* wurtzite AlN in P63mc, Ge on Al's site next to Hf on Al's site, charge -1, spin 1/2, about Cs symmetry: r2SCAN on HSE06 geometries net unpaired spin on all aluminum atoms combined 0.17 electrons, net unpaired spin on all germanium atoms combined 0.17 electrons, net unpaired spin on all hafnium atoms combined 0.37 electrons, net unpaired spin on all nitrogen atoms combined 0.30 electrons
* θ-Al2O3, defect pair of a substitutional Ga impurity at the Al site and a substitutional Mg impurity at the Al site, charge +1, spin 1, on the Al site with 4 O at a mean 1.77 Å and the Al site with 6 O at a mean 1.93 Å, about C1 symmetry: r2SCAN on HSE06 geometries net unpaired spin on all aluminum atoms combined -0.04 electrons, net unpaired spin on all gallium atoms combined 0.00 electrons, net unpaired spin on all magnesium atoms combined -0.01 electrons, net unpaired spin on all oxygen atoms combined 2.05 electrons